First-principles data

compound & space group & system & method & remark & result \\
\hline
Ti(0001) at a terrace loading of 3.4 F/nm² & - & etch step *TiF + *F → TiF2(g) (the Ti is an adatom, and takes F from the terrace), 1.19 nm^2 surface supercell & RPBE//r2SCAN+rVV10 & not checked against measurements; its electronic state is in doubt; r2SCAN+rVV10's magnetism here may be an artefact; the open-shell product is less sure & largest cumulative energy rise from any state to a later one on the reaction and desorption pathway 3.21 eV \\
one N atom on free-standing 1H-MoS$_2$ monolayer containing one O_S substitution in the upper S sublayer & - & site reached on approach from above & r2SCAN+rVV10 & - & signed height above the sheet's mid-plane 3.04 Å; QTAIM charge of N -0.95 e; magnetic moment of N inside the projector-augmented-wave sphere 0.51 μB; shortest guest–sheet N–S distance 1.52 Å; maximum atomic displacement in the sheet 0.05 Å; net spin magnetisation 1 μB \\
the reaction Co(tmeda)Cl2* + H* → Co(tmeda)Cl* + HCl* on Co/Si-terminated CoSi2(110) & - & tmeda: tetramethylethylenediamine & harmonic transition-state theory on optB88-vdW//rev-vdW-DF2 & the same calculation in rev-vdW-DF2 missed its lab check on barriers; the path's real top is probably higher; probably too high; only an estimate, as no saddle converged & 200 °C forward rate constant per site at unit coverages, log10(k/s⁻¹) 6.1; 300 °C forward rate constant per site at unit coverages, log10(k/s⁻¹) 7.8; 400 °C forward rate constant per site at unit coverages, log10(k/s⁻¹) 9.1; log10 of the reverse rate constant in s⁻¹ at 300 °C, per site at unit coverages 10.5 \\
4H-SiC & P63mc & Mg on Si's site next to interstitial F, on the quasi-cubic site of Si, net spin 1 μB at charge 0 and 0 μB at charge -1 & r²SCAN & - & offset ΔQ of the potential energy curve minima for charge states 0 and -1 3.12 amu^½ Å; peak atomic displacement for the 0/-1 charge-state pair 0.66 Å \\